According to PBEsol, Hf3MnO (Pm-3m) has a lowest Γ-point phonon frequency excluding acoustic modes (imaginary reported as negative) of 105.4 1/cm.
At the AM05 level, L12 MnPt3 (+2% (111) biaxial strain) shows a lowest Γ-point phonon frequency excluding acoustic modes (imaginary reported as negative) of 115.1 1/cm.
According to PBEsol, Hf4AsN2S (P-6m2, no. 187) has a lowest Γ-point phonon frequency excluding acoustic modes (imaginary reported as negative) of 79.79 1/cm, a phonon-limited in-plane resistivity ρab at 300 K of 24.13 μΩ-cm, a phonon-limited electrical resistivity ρc at 300 K of 41.18 μΩ-cm, a total EPC strength λ of 0.578 and an electron mean free path at 300 K of 5.542 nm.
At the r2SCAN level, PbSn (R-3m, no. 166) (-3% [1-100] uniaxial strain, lateral dimensions fixed) shows a lowest Γ-point phonon frequency excluding acoustic modes (imaginary reported as negative) of 19.71 1/cm.
At the SevenNet-0 (machine-learned potential) level, Rh2Ga2Ge (P-3m1, no. 164) shows a lowest Γ-point phonon frequency excluding acoustic modes (imaginary reported as negative) of 94.66 1/cm.
At the PBEsol level, RbNaCdTe2 (I-4m2) shows a lowest Γ-point phonon frequency excluding acoustic modes (imaginary reported as negative) of 45.45 1/cm.
At the r²SCAN+D3(BJ) level, TiSTe (P-6m2) shows a lowest Γ-point phonon frequency excluding acoustic modes (imaginary reported as negative) of -87.78 1/cm.
According to PBEsol, W4Al3 (I4/mmm) has a lowest Γ-point phonon frequency excluding acoustic modes (imaginary reported as negative) of 86.00 1/cm, a phonon-limited in-plane resistivity ρab at 300 K of 54.87 μΩ-cm, a phonon-limited electrical resistivity ρc at 300 K of 215.0 μΩ-cm, a total EPC strength λ of 0.996 and an electron mean free path at 300 K of 6.422 nm.